Simulation summary

tetragonal Ga₂Mg₅Bi [I4/mmm], (001) plane strained biaxially by +1.6%, remaining dimensions unchanged / PBEsol / theoretical band gap E_g 0.00 eV
monoclinic Ge₂SnO₄ [C2/m] / r2SCANh / theoretical band gap E_g 2.56 eV
CsPbBr3 [P4/mbm] / HSE06 / theoretical band gap E_g 2.60 eV
orthorhombic RuCo [Pmma] / BEEF-vdW / theoretical band gap E_g 0.00 eV
hexagonal ZnTe [P6₄22] / PBE0 / theoretical band gap E_g 1.92 eV [measured: ZnTe (F-43m): band gap 2.3 eV (bulk)]
tetragonal AgZn₂GaO₄ [I4̄2m], 4 GPa / HSEsol / theoretical band gap E_g 1.53 eV
tetragonal ordered CsCd₀.₅Zn₀.₅F₃ [P4/mmm], P4/mmm site ordering, fraction of unlike pairs = 33% / HSE06 / theoretical band gap E_g 5.48 eV
tetragonal Pt₅CuSi [P4/mmm], in the unit cell of Pt₅AgSi / LDA / theoretical band gap E_g 0.00 eV
trigonal SrNiTeO₆ [P312] / HSE06 / theoretical band gap E_g 3.19 eV
LiS2 [Pa-3] / r2SCAN / theoretical band gap E_g 0.00 eV
CaGa4O7 [C2/c], +1.5% uniaxial strain along [010], other dimensions held / DD-r2SCANH / theoretical band gap E_g 5.81 eV
C2H3AuClN [P21/m], at 1 GPa / LDA / theoretical band gap E_g 3.42 eV
cubic Ru₂FeAl [Fm3̄m], (110) plane strained biaxially by +1.6% / PBEsol+DMFT (remark: not the ground state) / theoretical band gap E_g 0.00 eV
M'-LuTaO4 [P2/c], -2% biaxial strain in the (100) plane / HSEsol / theoretical band gap E_g 5.49 eV
cubic PuMg₂ [Fd3̄m] / HSE06 / theoretical band gap E_g 0.00 eV
monoclinic CuAg₃Cd₂Ge₂S₄Se₄ [C2] / PBEsol+D3(BJ) (remark: doubtful: the gap is so narrow that the bands may be crossed or inverted) / theoretical band gap E_g 0.13 eV
monoclinic U₂CoS₅ [C2/c], (001) plane strained biaxially by +1.5% / HSE06 (remark: doubtful) / theoretical band gap E_g 1.11 eV
orthorhombic AgC₆F₅ [Cmcm], shear strain of +2.25% between the [001] and [100] directions / PBE0 / theoretical band gap E_g 4.88 eV
cubic Pt₇Ni [Fm3̄m], antiferromagnetic order between adjacent (001) planes / BEEF-vdW / theoretical band gap E_g 0.00 eV
orthorhombic Cs₂ZrI₃Cl₃ [Fmm2] / evGW0@r2SCAN / theoretical band gap E_g 4.63 eV
rhombohedral Cu₆Si [R3̄m] / HISS+SOC / theoretical band gap E_g 0.00 eV
monoclinic ordered Sn₀.₂Ge₀.₈Te [Cm], -1% strain applied along the [100] axis / PBE0@PBE (remark: doubtful) / theoretical band gap E_g 0.91 eV
rocksaline MgMoN₂ / mTASK / theoretical band gap E_g 0.93 eV
sigma-Ta₂Al, (110) plane strained biaxially by +1.2% / PBEsol / theoretical band gap E_g 0.00 eV [measured: unstrained Ta2Al (P42/mnm): band gap 0 eV (metallic, no gap)]
monoclinic C₂H₄N₂Se₂ [P2₁/c] / DD-r2SCANH / theoretical band gap E_g 3.59 eV
monoclinic LaY₃Co₂In₂ [Cm], (001) plane strained biaxially by +1% / PBEsol / theoretical band gap E_g 0.00 eV
tetragonal ordered Zr₀.₅Ti₀.₅SnSe [P4mm], 1 GPa / LAK / theoretical band gap E_g 0.00 eV
trigonal TiMo₂SSe₅ [P3m1] / PBEsol+DMFT / theoretical band gap E_g 0.00 eV
VAu3 [Pm-3m], on the lattice of VPt3 / SOGGA / theoretical band gap E_g 0.00 eV
tetragonal BiAsO₄ [I4₁/a] / HSE06 / theoretical band gap E_g 4.37 eV
alpha-Mg₂V₂O₇, -3% axial strain along [010] at fixed cross-section / HSE06 / theoretical band gap E_g 4.95 eV
rhombohedral Ga₃AlN₃P [R3m], (0001) plane strained biaxially by -1% / GW (G0W0@HSE06) / theoretical band gap E_g 1.25 eV